Q: What does rSCAN give for GaIn2Sb3 in C2221 (remark: doubtful: it includes the strain energy of another functional's geometry)?
A: The enthalpy of formation is -0.23 eV atom⁻¹.

Q: What does LAK give for Ca3O2Se in P-3m1?
A: The enthalpy of formation is -2.71 eV atom⁻¹.

Task: estimate the DFT (PBE) result for CrO2Pt in C2/m (uniaxially strained by -1.5% along [001]).
Answer: maximum distance from Cr to its first-shell neighbors 1.981 Å and ⟨ε⊥⟩ 0.617 %

Task: estimate the DFT (PBE) result for HfNbO4 in Pc.
Answer: ⟨dNN⟩ (Nb site, 6-fold coordination) 2.107 Å

Task: estimate the DFT (PBE) result for ordered AlAs0.5Sb0.5 in P3m1 (+2% [0001] uniaxial strain, lateral dimensions fixed).
Answer: calculated band gap 0.20 eV

Task: estimate the DFT (r2SCAN) result for CoNi4Si10 in Immm.
Answer: average volume per atom 12.8 A^3/atom

Q: What does DFT (r2SCAN) give for Nb2O8TiW in Cm (uniaxially strained by +1.5% along [001]) (remark: doubtful)?
A: The elastic strain energy is -10.93 meV/atom.

Task: estimate the DFT (PBEsol) result for BaCaSn2O6 in P4/mmm.
Answer: calculated minimum vertical band gap 2.084 eV

Task: estimate the DFT (PBEsol) result for Ba2F12GePb in C2/m (uniaxially strained by -1.5% along [010]).
Answer: average volume per atom 14.7 A^3/atom

Task: estimate the DFT (r2SCAN) result for InGaAl2O6 in R3 (-3.6% biaxial strain in the (10-10) plane).
Answer: average electron effective mass 0.34 m₀

Q: What does DFT (r2SCAN) give for Mn2ZrSnO6 in R3?
A: The magnetization M is 0.00 μB/atom.

Q: What does DFT (r2SCAN) give for CdCr2O7Sr2 in C2/c?
A: The magnetization M is 0.33 μB/atom.

Task: estimate the PBE+U result for FeAs2F12 in I-42d.
Answer: enthalpy of formation -2.47 eV atom⁻¹

Experimentally, unstrained InN (wurtzite, P63mc) has a Debye temperature of 660 K (calorimetric, calorimetry).
Q: What does DFT (PBE) give for B1 InN (lattice fixed to that of HfN)?
A: The S-wave velocity of the polycrystalline material is 3.805 km/s and the Debye temperature from elastic wave velocities is 557.0 K.

Q: What does MACE-MPA-0 (machine-learned potential) give for AlMgSc2 in Fm-3m?
A: The lowest ω_opt(Γ) (< 0 if imaginary) is 193.7 cm^-1.

Q: What does HSE06@PBE give for Na3O4Sb in P-43n ((111)-plane biaxial strain: -2%)?
A: The calculated band gap is 4.06 eV.

Q: What does PBE+D3(BJ) give for In3GaTe4 in P3m1?
A: The Hill shear modulus is 14.47 GPa, the aggregate Young's modulus Y (VRH) is 36.20 GPa, the elastic constant C11 is 53.89 GPa, the elastic constant C12 is 17.41 GPa, the elastic constant C13 is 12.63 GPa and the elastic constant C33 is 32.92 GPa.

Task: estimate the PET-MAD-S 1.6 (machine-learned potential) result for AlB6N4P3 in Cm (remark: doubtful: it relaxed to a cell whose proportions differ from the given one's by over 8%).
Answer: Hill shear modulus 108.8 GPa, aggregate Young's modulus Y (VRH) 250.6 GPa, Poisson's ratio from the Hill-averaged bulk and shear moduli 0.151, speed of sound (longitudinal, polycrystalline) 9.304 km/s, S-wave velocity of the polycrystalline material 5.964 km/s and Debye temperature from elastic wave velocities 926.4 K

Q: What does DFT-LDA give for AlAs2In2P in I-4m2?
A: The harmonic mean of the directional hole effective masses is 0.109 m₀, the Hill shear modulus is 34.50 GPa, the aggregate Young's modulus Y (VRH) is 88.53 GPa, the elastic constant C11 is 121.7 GPa and the elastic constant C12 is 30.30 GPa.

In experiments on HfN (Fm-3m), the bulk modulus is 260 GPa.
Q: What does DFT (PBEsol) give for rock-salt HfN in Fm-3m?
A: The K0 is 286 GPa.

Task: estimate the DFT (PBEsol) result for BiSr in Cmcm (P = 6 GPa).
Answer: cell parameter a 4.635 Å, unit cell dimension b 11.89 Å, lattice parameter c 4.510 Å, D_calc 7.925 g cm⁻³, mean nearest-neighbour (NN) spacing 3.223 Å and shortest Sr–X distance (X in the first shell) 3.223 Å

Task: estimate the DFT (PBEsol) result for GeO8Si2Sn in Cmm2 ((100)-plane biaxial strain: -1.6%).
Answer: maximum distance from Sn to its first-shell neighbors 2.005 Å and strain component in the direction normal to (100) 0.642 %

Task: estimate the optB88-vdW result for Cl4Zr in P2/c (remark: doubtful).
Answer: average electron effective mass 2.81 m₀

Q: What does PET-OMat-S (machine-learned potential) give for CsCl-type FeRh (remark: without LO-TO splitting)?
A: The maximum zone-center phonon frequency (no LO-TO splitting) is 191 cm^-1.